Formula & Space group & System & Functional & Remark & Result \\
\hline
Sr4HfO6 & R-3c & - & r²SCAN & - & magnetic moment 0.00 μ_B/atom \\
AlMgLiS$_{3}$ & Cc & - & r²SCAN & - & enthalpy of formation -1.52 eV per atom \\
Ta$_{2}$Y$_{2}$O$_{5}$N$_{2}$ & I4$_{1}$/amd & - & r²SCAN & - & volume per atom 12.6 Å3/atom \\
NiZnGeO$_{4}$ & P4$_{1}$22 & - & r²SCAN+U & - & modulus of rigidity (G) 83 GPa; E-modulus 218 GPa \\
Mo$_{3}$Gd$_{25}$O$_{48}$ & R$\bar{3}$ & - & r²SCAN & the magnetic order is undecided & maximum local moment m$_{max}$ 6.82 μB; magnetisation μ$_{0M}$ 1.86 T; spin polarization ratio at the Fermi energy (absolute value) 100 %; energy gain of the FM state over the most stable alternative spin configuration 1 meV per magnetic atom \\
W$_{4}$SiTe$_{8}$ & F$\bar{4}$3m & - & r²SCAN+rVV10 & - & modulus of rigidity (G) 49 GPa; E-modulus 121 GPa \\
GeSi$_{4}$H$_{2}$Br & C2/m & - & HSE & - & calculated minimum direct band gap 2.12 eV; calculated band gap in the presence of spin-orbit coupling 1.93 eV \\
AlGa$_{3}$Co$_{8}$Ta$_{4}$ & I4/mmm & - & r²SCAN & - & transport spin polarization (negative if minority spins dominate) 100 %; smallest unscreened plasma frequency for any polarisation direction 2.99 eV; maximum plasma frequency over all directions 3.05 eV; electron mean free path–resistivity product λρ_0 27.2 10⁻¹⁶ Ω m²; resistivity times electron mean free path along the axis where the product is smallest 26.7 10⁻¹⁶ Ω m²; resistivity × electron MFP, worst axis 28.1 10⁻¹⁶ Ω m² \\
Ge3F8 & P21/c & - & r²SCAN+rVV10 & - & hole self-trapping energy 1.50 eV; energy of the self-trapped hole level above the valence band maximum 3.49 eV \\
beryllium orthosilicate (Be$_{2}$SiO$_{4}$) & I$\bar{4}$2d & - & r²SCAN & - & hole self-trapping energy 0.84 eV; energy of the self-trapped hole level above the valence band maximum 2.21 eV \\
Sn$_{2}$V$_{2}$Ti$_{7}$C$_{6}$N$_{2}$ & P$\bar{3}$m1 & - & r²SCAN & the magnetic order is undecided & magnetic moment 0.08 μ_B/atom \\
C$_{2}$H$_{6}$ON$_{2}$ & P2$_{1}$/c & (102) slab & r²SCAN+rVV10 & - & E$_{surf}$ 0.23 J/m2 \\